Simulation summary

DFT (r2SCAN) predicts that Cu_{Mo} in tetragonal Mo₂N [I4₁/amd] has a QTAIM atomic charge q(Cu) of 0.21 e, a μ(Cu) of 0.0 Bohr magnetons, a trace of the relaxation volume tensor of 0.2 Å³, a minimum Cu-N distance of 2.18 Å and a minimum Cu-Mo distance of 2.72 Å.
r²SCAN (VASP) gives substitutional Cu solute on the Al site at a coherent (111) twin boundary in cubic Al [Fm-3m] a Q_Bader(Cu), site nearest the fault plane of -0.8 e, a minimum Cu–Al separation for the site nearest the fault plane of 2.781 Å, an off-center displacement of Cu at the site closest to the fault plane of 0.00 Å, a QTAIM charge of Cu at a site remote from the fault of -0.8 e, a smallest copper–aluminum separation well away from the fault of 2.774 Å and a Cu off-site displacement (far from the fault plane) of 0.00 Å.
r²SCAN+rVV10 predicts that Cu adatom on a free-standing InSe monolayer containing a single top-layer Se vacancy (initial adsorption site, atom arriving from below) has an electrons lost by Cu according to Bader charge analysis of 0.32 e, a μ_Cu (Hirshfeld) of 0.00 Bohr magnetons, a total magnetic moment of 1 Bohr magnetons, a minimum Cu–Se distance of 2.35 Å and a minimum Cu–In distance of 2.73 Å.
DFT (r2SCAN) gives interstitial Cu in amorphous La₂Hf₂O₇ (q = 0, mean over supercells) (remark: a learned potential made the glass; charge or spin leaves the guest in some cells) a Bader charge on the copper (Cu) atom before migration of 0.38 e, a N↑ − N↓ in the initial state of migration of 1 Bohr magnetons, a shortest interatomic distance to Cu in the initial state of migration of 1.96 Å and an E_strain(IS) of the amorphous host, migration of 1.19 eV.
r²SCAN on r²SCAN+rVV10 geometries gives a surface Cu atom (bonded to 9 Cu, and to S of the adsorbate; 0.1 Å above the adsorbate-free surface's top heavy atom) beside intact adsorbed PhSH on clean Cu(111) (1.14 nm⁻² coverage) a Bader atomic charge q(Cu) in the electronic ground state of 0.07 e and a Bader charge of Cu with the core hole (hole charge included) of 0.57 e.
DFT (r2SCAN) predicts that Cu_{Al} in cubic RuAl [Pm-3m] has a QTAIM atomic charge q(Cu) of 0.06 e, a μ(Cu) of 0.0 Bohr magnetons, a trace of the relaxation volume tensor of -1.4 Å³, a minimum Cu-Ru distance of 2.56 Å and a minimum Cu-Al distance of 2.99 Å.
DFT (r2SCAN) gives interstitial Cu in amorphous Y₂O₃ (charge state q = -1, lowest-energy site per supercell, averaged over supercells) (remark: a learned potential made the glass; charge or spin leaves the guest in some cells) an electrons lost by Cu according to Bader charge analysis of 0.02 e and a total magnetic moment of 0 Bohr magnetons.
DFT (r2SCAN) gives Cu hopping between interstitial positions in trigonal V₂N [P-31m] a net atomic charge of Cu from Bader analysis, lowest-energy state of -1.11 e, a μ(Cu) in the lowest-energy state of 0.0 Bohr magnetons, a relaxation volume in the lowest-energy state of 15.3 Å³ and a nearest copper-vanadium separation in the lowest-energy state of 2.16 Å.
DFT (r2SCAN) predicts that Cu hopping between interstitial positions in cubic NbC [Fm-3m] has a net Bader charge of the Cu atom in the transition state of 0.11 e, a magnetic moment of Cu at the transition state of 0.0 Bohr magnetons, a relaxation volume at the saddle point of 17.9 Å³, a shortest Cu-C interatomic distance at the saddle point of 1.83 Å and a shortest Cu-Nb interatomic distance at the saddle point of 2.17 Å.
DFT (r2SCAN) predicts that one extra Cu atom in carbon-doped silicon oxide (SiCOH) with a 1:3 methyl-to-Si ratio (q = +1, mean over supercells) (remark: the glass is a bond-switching model) has a Bader charge on the copper (Cu) atom at the migration transition state of 0.72 e, a total magnetization at the diffusion saddle point of 0 Bohr magnetons, a nearest-neighbour distance of Cu at the migration saddle point of 1.82 Å and a strain energy of the glass at the transition state of migration of 0.60 eV.
DFT (r2SCAN) predicts that copper interstitial at a coherent twin boundary (CTB) lying on (111) in cubic C [Fd-3m] (in the q = +1 charge state) has a copper Bader net charge at the most energetically favourable site within the fault of 0.87 e, a d_min(Cu–X) at the minimum-energy site in the fault, X = any neighbouring atom of 1.801 Å, a QTAIM charge of Cu at a site remote from the fault of 0.81 e and a nearest-neighbor distance of Cu far from the fault of 1.673 Å.
r²SCAN+rVV10 predicts that one Cu atom on free-standing pristine monolayer h-BN (where it lands) has an electrons lost by Cu according to Bader charge analysis of 0.01 e, a μ_Cu (Hirshfeld) of 0.82 Bohr magnetons, a total magnetic moment of 1 Bohr magnetons and a minimum Cu–N distance of 2.09 Å.
DFT (r2SCAN) predicts that Cu replacing B in NbB2 (niobium diboride) [P6/mmm, No. 191] has a QTAIM atomic charge q(Cu) of -0.70 e, a μ(Cu) of 0.0 Bohr magnetons, a trace of the relaxation volume tensor of 7.6 Å³ and a minimum Cu-B distance of 1.93 Å.
DFT (r2SCAN) predicts that Cu diffusion by exchange with a vacancy in cubic TaC [Fm-3m] (on the C sublattice, in a pair with one C vacancy) has a net Bader charge of the Cu atom in the transition state of -0.88 e, a magnetic moment of Cu at the transition state of 0.0 Bohr magnetons, a relaxation volume at the saddle point of 12.0 Å³, a shortest Cu-C interatomic distance at the saddle point of 1.98 Å and a shortest Cu-Ta interatomic distance at the saddle point of 2.38 Å.
DFT (r2SCAN) predicts that Cuᵢ in hexagonal MoP [P-6m2] has a QTAIM atomic charge q(Cu) of -0.30 e, a μ(Cu) of 0.0 Bohr magnetons, a trace of the relaxation volume tensor of 12.9 Å³, a minimum Cu-P distance of 2.08 Å and a minimum Cu-Mo distance of 2.54 Å.
r²SCAN+rVV10 gives one Cu atom on free-standing monolayer GaS with one S vacancy in the upper face (where it lands from above) an electrons lost by Cu according to Bader charge analysis of -0.15 e, a μ_Cu (Hirshfeld) of 0.24 Bohr magnetons, a total magnetic moment of 1 Bohr magnetons and a minimum Cu–Ga distance of 2.34 Å.